Calculated properties

| formula | system | theory | remark | E_seg,min (bulk interstitial reference in RhAl, negative = bound) [eV] |
|---|---|---|---|---|
| interstitial C at the Σ5 (310)[001] symmetric tilt grain boundary in CsCl-type RhAl | one solute atom per 0.84 nm² | r²SCAN | not checked against measurements | -2.97 |
| interstitial O at the coincidence interface of RhAl(110) with O-terminated α-quartz SiO2(0001) | one impurity atom per 1.25 nm², near-coincidence match of 10:6 surface cells, in-plane rotation 0°, misfit accommodated by straining SiO2 0.9% and -1.1% | r²SCAN | not checked against measurements; an idealized interface, with no sites tried inside the SiO2; the partner has distorted | -2.89 |